Computed values

1. gas-phase dissociative electron attachment e⁻ + AuMe3(PMe3) → AuMe3⁻ + PMe3: ωB97M-V//ωB97X-D3(BJ) (remark: not checked against measurements) thermochemical threshold energy at 0 K 0.59 eV
2. process e⁻ + Mo(C<sub>4</sub>H<sub>6</sub>)(CO)<sub>2</sub> → Mo(C<sub>4</sub>H<sub>6</sub>)(CO)⁻ + CO (DEA, gas phase), ligand: butadiene: B2GP-PLYP-D3(BJ)//ωB97X-D3(BJ) (remark: not checked against measurements; a ground state's spin is unsure) thermochemical threshold energy at 0 K 1.17 eV
3. Cl-covered Si(001)-2×1, reaction Ge2H6(g) + Cl* → GeH3* + GeH3Cl(g) (exchange with a surface group; the two bonds swap partners) at a surface Ge atom next to Ge, 2.36 nm² cell: HSE06-D3(BJ)//r²SCAN+rVV10 (remark: not checked against measurements) activation barrier (from the adsorbed state) 2.12 eV, transition-state energy (relative to the separated reactants) 1.81 eV, reverse barrier (from the adsorbed products) 2.17 eV
4. 4H-silicon carbide, F<sub>C</sub>-Va<sub>Si</sub>, 4H polytype, charge +2, spin 3/2, on the hexagonal site of Si and the quasi-cubic site of C, about Cs symmetry, nucleus: F with 2 Si at 1.89 to 1.90 Å, part of the defect, 3.29 Å from the atom with the most spin: PBEsol on HSE06 geometries (remark: a state with opposed spins is lower; not HSE06's ground state) net spin on the atom (in its Voronoi cell) 0.024 electrons
5. initially bare α-quartz SiO2(0001), closed by siloxane bridges, after adsorbing 7.0 HF per nm², removal of one surface atom as SiF4(g), 1.44 nm² cell: HSE06//r²SCAN+rVV10 (remark: not checked against measurements; a rebuilt layer, which a real surface needn't reach; an upper bound) removal energy (at the easiest site found, with any ligands taken from the surface) 1.74 eV
6. surface reaction Al(N(CH<sub>3</sub>)<sub>2</sub>)3Cl(ads) → Al(N(CH<sub>3</sub>)<sub>2</sub>)2Cl(ads) + N(CH<sub>3</sub>)<sub>2</sub>(ads) on aluminum-terminated Al<sub>3</sub>Ti(110): optB88-vdW//rev-vdW-DF2 (remark: the same calculation in rev-vdW-DF2 missed its lab check) activation barrier from the adsorbed reactant 0.51 eV
7. gas-phase SiH(CH<sub>3</sub>)<sub>3</sub>···BH<sub>3</sub> adduct formed prior to ligand exchange to SiH<sub>2</sub>(CH<sub>3</sub>)<sub>2</sub> and BH<sub>2</sub>CH<sub>3</sub>, singlet: ωB97X-D3(BJ) Si-C distance (bond that the reaction breaks) 1.86 Å, Si-C Mayer bond order (bond that the reaction breaks) 1.17, B-H distance (bond that the reaction breaks) 1.22 Å, B-H Mayer bond order (bond that the reaction breaks) 0.72, Si-H distance (bond that the reaction forms) 2.05 Å, Si-H Mayer bond order (bond that the reaction forms) 0.21
8. HCl adsorbate on Si-terminated CoSi<sub>2</sub>(111) bearing 8.1 Cl atoms nm⁻², 1.12 nm² cell: rev-vdW-DF2 (remark: this method missed its lab check on clean surfaces; the surface itself rearranges) adsorption energy (negative if bound) -0.14 eV, change in adsorption energy from the clean surface (positive if weaker) 0.08 eV
9. AlCl3 on clean monoclinic HfO2(001), coverage 0.95 per nm², reacted: split into AlCl2 (on Hf and O) and Cl (on Hf), 1 Al-Cl bond opened: r²SCAN+rVV10 (remark: not checked against measurements; counts from the monomer, though the vapour can be largely dimers; the surface is metastable, as it has a lower form; other products may be lower) reactive adsorption energy from the gas (negative if exothermic) -5.08 eV
10. gas-phase reaction MoO2(acac)2 + NH3 → MoO2(NH2)(acac) + Hacac, acac: acetylacetonato: ωB97M-V//PBE0-D3(BJ) (remark: not checked against measurements) reaction enthalpy at 298 K 68.5 kJ/mol, Gibbs energy of reaction at 298 K and 1 bar 52 kJ/mol, Gibbs energy of reaction at 500 K and 1 bar 40 kJ/mol, Gibbs energy of reaction at 700 K and 1 bar 27 kJ/mol
11. GaAs (F-43m) at a substitutional Zn doping level of 6.9×10²⁰ cm⁻³ (Ga-site dopant fraction x = 3.12%), periodic array of neutral dopants, at the undoped r2SCAN lattice, no spin-orbit coupling: r2SCAN meta-GGA (remark: not checked against measurements) energy of the conduction valley at L relative to the band edge (undoped host) 0.409 eV, change on doping in the energy of the conduction valley at L relative to the band edge 0.001 eV
12. an isolated pair of neutral Ag and Ir atoms, lowest electronic state found, relative to the separate atoms: scalar-relativistic LDA (remark: not checked against measurements) interaction energy (0.9 Å apart) 428.8 eV, interaction energy (1 Å apart) 262.7 eV
13. gaseous HfF4, 10 Pa in 100 Pa of N2: unimolecular rate theory on ωB97M(2)//PBE0-D3(BJ) (remark: the same calculation in ωB97M-V missed its lab check on main-group rates; faster routes may be missing) log10 of an upper bound on the total one-step unimolecular decomposition rate in s⁻¹ (100 °C) -76.3, log10 of an upper bound on the total one-step unimolecular decomposition rate in s⁻¹ (200 °C) -55.4, log10 of an upper bound on the total one-step unimolecular decomposition rate in s⁻¹ (300 °C) -42.7, log10 of an upper bound on the total one-step unimolecular decomposition rate in s⁻¹ (400 °C) -33.9
14. clean Si<sub>0.75</sub>Ge<sub>0.25</sub>(001)-(2×1) with a<sub>in</sub>-plane = a_Si (ε = −1.0%), reaction BH3(g) → BH2* + H* (dissociative adsorption; BH2 goes to the Ge atom and H to the Si atom) at the two atoms of one dimer (bare Si and bare Ge), 2.36 nm² cell: r²SCAN+rVV10 (remark: this method missed its lab check on barriers; one random arrangement of the alloy; other bonds change too) reverse barrier 0.12 eV
15. amorphous In-Ga-Zn oxide (In:Ga:Zn = 1:4:1), Ga atom (bonded to 4 O; 3.69 Å from the defect) at an O vacancy (charge +2; the missing O was bonded to 3 Ga; nearest metals Ga at 1.8 Å, Ga at 2.1 Å, Ga at 2.3 Å, In at 2.8 Å and Ga at 3.3 Å): HSE06 on r²SCAN geometries (remark: such values missed their lab check; a learned potential made the glass; includes a lasting rearrangement of the glass; the sign means little, as η is near 1) quadrupole coupling C_Q of ⁷¹Ga 11.7 MHz
16. bare TiN(100) versus amorphous Si3N4 with 4.3 NH2 and 4.3 NH per nm², initial uptake of bis(ethylcyclopentadienyl)ruthenium after the inhibitor bis(dimethylamino)dimethylsilane (100 Pa; a layer with a one-molecule gap in each cell wherever it stays), precursor at 10 Pa: transition-state theory on optB88-vdW//r²SCAN+rVV10 (no better than guessing on published processes) (remark: r2SCAN+rVV10 missed its lab check on sticking probabilities; first steps on ideal surfaces, not a film's selectivity; one patch of a glass that a learned potential made; the limits are for a further step that takes 1 s or no time; the slab has a lower form; this approach missed its lab check on selectivity; uptake on Si3N4 is rough; uptake on TiN(100) is rough) lower limit of log10 of the uptake rate on TiN(100) over that on Si3N4 (350 °C) 9.8, upper limit of log10 of the uptake rate on TiN(100) over that on Si3N4 (350 °C) 11.8
17. decomposition of surface-bound AlH<sub>2</sub>I to surface-bound AlH<sub>2</sub> and iodine adatom on Mo(110): rev-vdW-DF2 (remark: this method missed its lab check; a bond is so stretched that an adsorbate may be little more than its pieces) activation barrier from the adsorbed reactant 0.04 eV
18. amorphous WO<sub>3</sub>, OH coverage 4.1 nm⁻² (native WOx model), reaction [C4H9S]* + MoCl5 → Cl* + [C4H9S]MoCl4 at a full inhibitor layer of butanethiol (bound by BuSH + OH* → C4H9S* + H2O; 4.1 per nm²), 1.46 nm² cell: rev-vdW-DF2//r²SCAN+rVV10 (remark: not checked against measurements; one patch of a glass that a learned potential made; other bonds change too) reaction energy (from the separated reactants to the separated products) 0.71 eV
19. O-deficient orthorhombic Pca2_1 Hf<sub>0.25</sub>Zr<sub>0.75</sub>O<sub>2</sub> with uncompensated vacancies on 1.56% of the O sites, stress-free, one quasi-random Zr24Hf8O63 cell, uniform polarization reversal with oxygen crossing the cation planes, through Pbcm: r²SCAN+rVV10 (remark: not checked against measurements) switching barrier 129.1 meV per formula unit, energy of the reversed state relative to the start, with the dopants left in place 0.6 meV per formula unit, spontaneous polarization (half the charge switched along c) 65.8 μC/cm²
20. Si(NHSiH<sub>3</sub>)<sub>2</sub>(OH)-NHSiH<sub>3</sub> + NH<sub>3</sub> reaction in water (Si–N bond breaking, silicon nitride cluster model), 3 further explicit waters, etchant at 1 mol/L, associative path: PBE0-D3(BJ)/SMD//B3LYP-D4 (remark: this method missed its lab check; the change with temperature is unreliable; ωB97M-V's Si-N barriers are far below those from measured etch rates) log10 of the Eyring rate per bond in s⁻¹ (80 °C, 1 mol/L of etchant) -2.2
21. Al(Me-amd)(CH3) adsorbed on Al-terminated θ-CuAl2(001), Me-amd: N,N'-dimethylacetamidinate: RPBE//rev-vdW-DF2 (remark: the same calculation in rev-vdW-DF2 missed its lab check) formation energy (against Al(s), CH4(g), NH3(g) and H2(g)) 4.87 eV
22. rhombohedral BaTiO3 (space group R3m), B on O's site: r2SCAN meta-GGA distance from the B atom to its nearest neighbour, O (charge +5) 1.38 Å, displacement of the B atom from the lattice site (charge +5) 2.50 Å, distance from the B atom to its nearest neighbour, Ti (charge -2) 2.06 Å, displacement of the B atom from the lattice site (charge -2) 0.05 Å, distance from the B atom to its nearest neighbour, Ti (charge -3) 2.02 Å, displacement of the B atom from the lattice site (charge -3) 0.03 Å
23. decomposition of surface-bound CCHC(C)CH(C)O to surface-bound CCHC(C)CHC and oxygen adatom on Ru(10-11): harmonic transition-state theory on rev-vdW-DF2 (remark: this method missed its lab check on barriers) log10 of the forward rate constant in s⁻¹ (200 °C) 10.8, log10 of the forward rate constant in s⁻¹ (300 °C) 11.2, log10 of the forward rate constant in s⁻¹ (400 °C) 11.5, log10 of the backward rate constant in s⁻¹ (300 °C, per site at unit coverages) -3.8
24. gaseous OsS2, name: osmium disulfide: B2GP-PLYP-D3(BJ)//ωB97X-D3(BJ) (remark: not checked against measurements; spin-contaminated) adiabatic ionization energy 8.44 eV